Simulation summary

[mBEEF] BaMgY2O5 in No. 71 (remark: doubtful): hole mass (harmonic mean over directions) = 1.554 m_e
[HSE06] MgLaNO in No. 29, (100) facet, 11.4 Å film: surface energy = 0.80 J/m²
[rVV10] In3Se2S in No. 156, neutral In(Se) center (site 4 of 4), 48-atom cell, from the pure elements (remark: doubtful): defect formation energy = 2.31 eV
[EAM (force field)] CoNiCu3 in No. 160, (11-20) facet, 5.0 Å film: surface energy = 1.88 J/m²
[PET-OMat-S (machine-learned potential)] ordered LaP0.2As0.8 in No. 71, (100) facet, 8.6 Å film: surface energy = 1.02 J/m²
[HSE06] ordered Sc0.25In0.5Al0.25N in No. 38, Zr(Sc) center, 1 in 4: substitution energy = 1.09 eV
[r2SCAN] SnS in No. 129, (001) facet, 11.8 Å film: electron affinity = 3.41 eV [experimental value: SnS (Pnma): electron affinity 3.65 eV (single crystal, 300 K, XPS and IPES)]
[r2SCAN] Ti6Bi2P in No. 189, (10-10) facet, 12.5 Å film: work function = 3.97 eV
[r2SCAN+rVV10] ordered MoSSe0.5Te0.5 in No. 12, 2D sheet, 2 layers: ionization potential = 5.74 eV
[MACE-MPA-0+D3(BJ) (machine-learned potential)] ordered In0.6Ga0.2Al0.2Sb in No. 44, (100) facet, 9.0 Å film: surface energy = 0.60 J/m²
[PBEsol] CaScPt2Al in No. 119: bulk modulus = 104 GPa
[PBEsol] CoIrF6 in No. 148, neutral V(F) center, 32-atom cell: density of states within about 0.4 eV of the Fermi level = 0.776 states/eV per atom, spin polarisation near the Fermi level = -54.97 %, net spin moment of the cell = 14.99 μB, largest spin moment on one atom = 2.738 μB